DFT results

compound  case  functional  remark  result
amorphous In-Ga-Zn oxide (In:Ga:Zn = 1:2:1)  O atom (neighbours Zn at 1.91 Å (which has 4 O), Ga at 1.97 Å (4 O), Zn at 2.11 Å (5 O), In at 2.15 Å (6 O); 3.38 Å from the defect) at an O vacancy holding one H (charge 0; as H on metal; the missing O was bonded to 1 In, 1 Ga and 1 Zn; nearest metals Zn at 1.7 Å, Ga at 2.0 Å, In at 2.6 Å, Ga at 3.1 Å and Ga at 3.3 Å)  LAK on r²SCAN geometries  not checked against measurements; a learned potential made the glass; it may ionize in a larger cell; this form is never the stable one in HSE06  isotropic ¹⁷O hyperfine constant a_iso -47.7 MHz; ¹⁷O hyperfine tensor eigenvalue closest to zero -39.9 MHz; intermediate-magnitude principal component of the oxygen-17 hyperfine interaction -40.1 MHz; ¹⁷O hyperfine tensor eigenvalue of greatest magnitude -63.2 MHz
the product complex of the gas-phase protolysis NbHF4 + H2 → NbH2F3 + HF  singlet  ωB97X-D3(BJ)  -  hydrogen–fluorine distance for the bond that the reaction forms 0.94 Å; hydrogen-fluorine bond order from Mayer analysis for the bond that the reaction forms 0.91